Task: estimate the rev-vdW-DF2 result for the band of the symmetric C-H stretch of CH3 bonded to C (2 modes per cell) at the reacting site after the step O-HfCl3* + iPrOH → O-HfCl2(OiPr)* + HCl (earlier: HfCl4 binds at O-H and loses Cl as HCl) on α-cristobalite SiO2(101) slab bearing 4.9 single silanols (≡Si-OH) per square nanometer of surface (cell covering 1.6 square nanometres) (remark: the product may have lower forms).
Answer: average bond length for the stretching mode 1.102 Å

Task: estimate the rev-vdW-DF2 result for the band of the antisymmetric Hf-Cl stretch of Cl bonded to Hf (one mode per cell) at the reacting site after the step O-H* + O-HfCl3* → (O)2HfCl2* + HCl (earlier: HfCl4 binds at O-H and loses Cl as HCl) on Si(100)-(2×1):H,OH (one of each per dimer, OH at the same end of every dimer in a row) (cell covering 1.2 square nanometres) (remark: the product may have lower forms).
Answer: average bond length for the stretching mode 2.340 Å

Q: What does DFT-PBEsol give for the band of the Hf-O stretch of O bonded to Hf and Mo (mixed with the antisymmetric Hf-O stretch of O bonded to three Hf and Mo; Mo-O stretch of O bonded to three Hf and Mo; one mode per cell) at the reacting site after the step O-H* + MoO2Cl2 → O-MoO2Cl* + HCl on (-111) facet of monoclinic HfO2 hydroxylated to 2.3 terminal and 2.3 bridging OH sites per nm² (cell covering 1.3 square nanometres) (remark: the product may have lower forms)?
A: The average bond length for the stretching mode is 2.197 Å.

Q: What does rev-vdW-DF2 give for the band of the antisymmetric C-H stretch of CH3 bonded to N (the highest in wavenumber of 3 such; 9 modes per cell) at the reacting site after the step Hf(NMe2)4 → Hf(NMe2)3* + NMe2* on Ru(0001) with 0.25 ML of O in hcp hollows, (2×2) (cell covering 1.0 square nanometres) (remark: the product may have lower forms)?
A: The average bond length for the stretching mode is 1.102 Å.